Computed values

At the harmonic transition-state theory on optB88-vdW//rev-vdW-DF2 level, the reaction TiCpCl* → TiCl* + (Cp)* on Si/Ti-terminated Ti5Si3(0001) (remark: the same calculation in rev-vdW-DF2 missed its lab check on barriers; the program warned about an electronic state; the saddle has no imaginary mode on a rigid slab) shows a base-10 logarithm of the forward reaction rate constant in s⁻¹ at 200 °C of 4.9, a base-10 logarithm of the forward reaction rate constant in s⁻¹ at 300 °C of 6.3, a base-10 logarithm of the forward reaction rate constant in s⁻¹ at 400 °C of 7.4 and a log10 of the backward rate constant in site⁻¹ s⁻¹ at 300 °C and unit coverages of 9.1.
According to harmonic transition-state theory on rev-vdW-DF2, the reaction Al(acac)(CH3)2* → Al(acac)(CH3)* + CH3* on Mo(111) (acac: acetylacetonate) (remark: this method missed its lab check on barriers) has a base-10 logarithm of the forward reaction rate constant in s⁻¹ at 200 °C of 6.9, a base-10 logarithm of the forward reaction rate constant in s⁻¹ at 300 °C of 8.1, a base-10 logarithm of the forward reaction rate constant in s⁻¹ at 400 °C of 9.0 and a log10 of the backward rate constant in site⁻¹ s⁻¹ at 300 °C and unit coverages of 5.4.
At the harmonic transition-state theory on RPBE//rev-vdW-DF2 level, SiH3N(CH3)2* → SiH2N(CH3)2* + H* on Si-terminated C54-TiSi2(111) with 10.3 Cl/nm² preadsorbed (slab area 1.36 × 10⁻¹⁴ cm² per cell) (remark: the surface itself rearranges; the layer rearranges into a lower form than its reference; it may split as it lands; the layer has a lower arrangement that the search missed; counts from the reactant's rearranged layer; the top may be too high, as its layer is in a higher form than the reactant's; may include a further rebuilding of the surface; may be too fast, as any rise to the separated fragments isn't counted; the reactant is unbound in this method, so this means little) shows a base-10 logarithm of the forward reaction rate constant in s⁻¹ at 200 °C of -10.3, a base-10 logarithm of the forward reaction rate constant in s⁻¹ at 300 °C of -6.3 and a base-10 logarithm of the forward reaction rate constant in s⁻¹ at 400 °C of -3.4.
According to harmonic transition-state theory on r2SCAN+rVV10//rev-vdW-DF2, the H-transfer step from adsorbed CH3CHCH2 to the Ir(100) surface, CH3CHCH2* → CH3CHCH* + H* (remark: the same calculation in rev-vdW-DF2 missed its lab check on barriers) has a base-10 logarithm of the forward reaction rate constant in s⁻¹ at 200 °C of 11.4, a base-10 logarithm of the forward reaction rate constant in s⁻¹ at 300 °C of 11.7, a base-10 logarithm of the forward reaction rate constant in s⁻¹ at 400 °C of 12.0, a log10 of the backward rate constant in site⁻¹ s⁻¹ at 300 °C and unit coverages of 6.3 and a log10 γ at 300 °C, γ = reaction probability per gas-surface collision of 0.0.